crystal	symmetry	system	method	remark	result
MnFeAlAs	P21	+2% uniaxial strain along [100], other dimensions held	PET-OMat-S (machine-learned potential)	-	strain energy 3.245 meV atom⁻¹; longitudinal stress in uniaxial tension (+) or compression (−) 3.835 GPa
Ga2AlAs3	Imm2	ε_biax = +1.6% in the (001) plane	PET-OMat-S (machine-learned potential)	-	strain energy 3.841 meV atom⁻¹; average in-plane stress (tensile positive) 1.592 GPa
TiMoCo	Ima2	ε_biax = -1.2% in the (100) plane	EAM (force field)	-	strain energy 4.006 meV atom⁻¹; average in-plane stress (tensile positive) -3.630 GPa
beta-iron monoboride	-	ε = +2.25% along [010], all other strain components zero	DFT-PBE	doubtful	strain energy 5.290 meV atom⁻¹
MgSiAs2O8	Amm2	-1% uniaxial strain along [010]	PET-MAD-S 1.6 (machine-learned potential)	-	strain energy 1.054 meV atom⁻¹; longitudinal stress in uniaxial tension (+) or compression (−) -3.004 GPa
ordered Ge0.75Si0.25	P-6m2	ε = +2% along [0001], all other strain components zero	DFT (LDA)	-	strain energy 4.711 meV atom⁻¹; longitudinal stress in uniaxial tension (+) or compression (−) 3.500 GPa
Fe2CoPd	P4/mmm	+4.5% shear strain between [100] and [001]	SevenNet-0 (machine-learned potential)	-	strain energy 6.850 meV atom⁻¹; shear stress component 3.879 GPa
HfZrSnS6	-	ultrathin sheet, isotropic in-plane strain of -1.2%	DFT-PBE	-	strain energy 3.224 meV atom⁻¹; average in-plane stress (tensile positive) -1.065 N/m
ordered In0.5Ga0.5P0.5As0.5	P-4m2	ε_biax = +0.75% in the (001) plane	GFN1-xTB (tight binding)	-	strain energy 0.669 meV atom⁻¹; average in-plane stress (tensile positive) 0.576 GPa
CuSn3O4	P4mm	+4.5% (100) biaxial strain, out-of-plane dimension fixed	rev-vdW-DF2	doubtful	strain energy 15.86 meV atom⁻¹
trimolybdenum phosphide (Mo3P)	I-42m	ε = +1.6% along [100], all other strain components zero	MACE-MPA-0 (machine-learned potential)	-	strain energy 3.337 meV atom⁻¹; longitudinal stress in uniaxial tension (+) or compression (−) 4.526 GPa
LaLuY2O6	P3m1	-2.25% (0001) biaxial strain, out-of-plane dimension fixed	DFT-PBE	-	strain energy 17.16 meV atom⁻¹; average in-plane stress (tensile positive) -9.031 GPa
ordered Mg0.5Zn0.5O	I-42d	+1% (100) biaxial strain, out-of-plane dimension fixed	DFT-PBEsol	-	strain energy 1.792 meV atom⁻¹; average in-plane stress (tensile positive) 2.687 GPa
Al3P2As	Imm2	+2% [001] uniaxial strain	PET-OMAD-S (machine-learned potential)	-	strain energy 1.929 meV atom⁻¹; longitudinal stress in uniaxial tension (+) or compression (−) 1.503 GPa
GaAl2InO6	R3	+1.5% shear strain between [1-100] and [0001]	DFT-PBEsol	-	strain energy 0.629 meV atom⁻¹; shear stress component 1.364 GPa
Au3Ag2Sn	C2/m	ε_biax = -2.4% in the (001) plane	MACE-MPA-0 (machine-learned potential)	-	strain energy 9.287 meV atom⁻¹; average in-plane stress (tensile positive) -3.392 GPa